First-principles data

Calculations on a neutral vacant Li site in Li$_{2}$Mg$_{4}$PtNi intermetallic [R-3m, rhombohedral] (32-site supercell, all Δμ = 0 relative to the elemental phases) with PBE yield an energy of formation of 0.50 eV.
With SevenNet-0+D3(BJ) (machine-learned potential), we obtain for a neutral vacant Sn site in barium lead tin oxide BaPbSn$_{2}$O$_{6}$ [Amm2, orthorhombic] (30-site supercell, all Δμ = 0 relative to the elemental phases) an energy of formation of 7.31 eV.
Calculations on neutral Sn on the Si site in ordered Sn$_{0.5}$Si$_{0.5}$O$_{2}$ [Cmmm, orthorhombic] (24-site supercell, all Δμ = 0 relative to the elemental phases) with PBE+D3 (remark: doubtful: it includes the strain energy of another functional's geometry) yield an energy of formation of 3.09 eV.
With rev-vdW-DF2, we obtain for a neutral S-on-Sn antisite in TiSnS2Se2 [P3m1] (24-atom cell, from the pure elements) an energy of formation of 1.95 eV.
With PET-OMat-S (machine-learned potential), we obtain for a neutral vacant Si site in C54 titanium disilicide (Ti-rich limit, 36-atom supercell) an energy of formation of 1.29 eV.
With PBEsol, we obtain for a neutral Li interstitial in CaF2 [Fm-3m] (24-atom cell, F-rich) (remark: doubtful: it includes the strain energy of another functional's geometry) an energy of formation of 2.51 eV.
Calculations on a neutral vacant Ta site in tantalum tungsten carbide TaWC [P3m1, trigonal] (27-site supercell, all Δμ = 0 relative to the elemental phases) with PBEsol yield an energy of formation of 4.64 eV.
Calculations on neutral Bi on the Te site (site 1 of 6) in Bi$_{2}$ScSbTe$_{6}$ [Cm, monoclinic] (30-site supercell, all Δμ = 0 relative to the elemental phases) with PBE+D3(BJ) (remark: doubtful) yield an energy of formation of 0.92 eV.
With PET-OMat-S (machine-learned potential), we obtain for neutral Mo on the Ta site (site 1 of 2) in ordered TaW$_{0.5}$Mo$_{0.5}$P$_{2}$ [Cm, monoclinic] (24-site supercell, all Δμ = 0 relative to the elemental phases) an energy of formation of 0.52 eV.
Calculations on a neutral O vacancy (site 1 of 2) in BaSrHf2O6 [Cmmm] (30-atom cell, from the pure elements) with optB88-vdW (remark: doubtful: it includes the strain energy of another functional's geometry) yield an energy of formation of 7.35 eV.
With PBEsol, we obtain for a neutral Cd interstitial in CdMg2O3 [I-4m2] (30-atom cell, from the pure elements) (remark: doubtful: it includes the strain energy of another functional's geometry) an energy of formation of 3.65 eV.
With SCAN, we obtain for neutral Mg on the Pd site in B2 PdMg (Mg-rich limit, 32-atom supercell) (remark: doubtful: it includes the strain energy of another functional's geometry) an energy of formation of -0.41 eV.
With vdW-DF-C09, we obtain for a neutral Li interstitial in antifluorite Mg2Ge [Fm-3m] (24-atom cell, Mg-rich) an energy of formation of 0.13 eV.
With PET-OMAD-S (machine-learned potential), we obtain for neutral H in an interstitial position in AlIn$_{2}$NAs$_{2}$ [Imm2, orthorhombic] (30-site supercell, all Δμ = 0 relative to the elemental phases) an energy of formation of -0.47 eV.
With PET-OMAD-S (machine-learned potential), we obtain for neutral As on the Ga site in lanthanum gallium aluminum arsenide La$_{2}$GaAl$_{2}$As [Imm2, orthorhombic] (30-site supercell, all Δμ = 0 relative to the elemental phases) an energy of formation of -0.53 eV.
With PET-OMat-S (machine-learned potential), we obtain for neutral C in an interstitial position in barium platinum silicide BaPtSi$_{3}$ [I4mm, tetragonal] (25-site supercell, all Δμ = 0 relative to the elemental phases) an energy of formation of 1.28 eV.
With PBE, we obtain for a neutral vacant Sn site in ordered Sn$_{0.125}$Ge$_{0.875}$ [Amm2, orthorhombic] (Sn-rich limit, 32-atom supercell) an energy of formation of 1.95 eV.
Calculations on a neutral vacant Zn site in ordered Cd$_{0.5}$Zn$_{0.5}$Te [R3m, rhombohedral] (28-site supercell, all Δμ = 0 relative to the elemental phases) with PBEsol+D3(BJ) (remark: doubtful: it includes the strain energy of another functional's geometry) yield an energy of formation of 2.52 eV.
Calculations on a neutral Ru vacancy (next to 2 Ge, 6 Ru and 5 Si) in Ru4GeSi3 [R3] (32-atom cell, from the pure elements) with rev-vdW-DF2 (remark: doubtful: it includes the strain energy of another functional's geometry) yield an energy of formation of 0.96 eV.
Calculations on a neutral Ni interstitial in Mg3Ni20B6 [Fm-3m] (29-atom cell, from the pure elements) with MACE-MPA-0 (machine-learned potential) yield an energy of formation of 2.47 eV.
Calculations on a neutral vacant Si site (site 5 of 7) in ordered Sn$_{0.125}$Si$_{0.875}$C [Pm, monoclinic] (32-site supercell, all Δμ = 0 relative to the elemental phases) with PET-OMat-S+D3(BJ) (machine-learned potential) yield an energy of formation of 6.53 eV.
With PBE, we obtain for a neutral vacant Sr site in cubic perovskite strontium titanium oxide (40-site supercell, all Δμ = 0 relative to the elemental phases) (remark: doubtful: it includes the strain energy of another functional's geometry) an energy of formation of 8.67 eV.
With r²SCAN, we obtain for a neutral vacant Be site in magnesium beryllium arsenide MgBe$_{2}$As$_{2}$ [P-3m1, trigonal] (45-site supercell, all Δμ = 0 relative to the elemental phases) an energy of formation of 1.34 eV.
Calculations on a neutral vacant N site (site 2 of 5) in Al$_{6}$N$_{5}$P [P3m1, trigonal] (36-site supercell, all Δμ = 0 relative to the elemental phases) with PBEsol yield an energy of formation of 5.83 eV.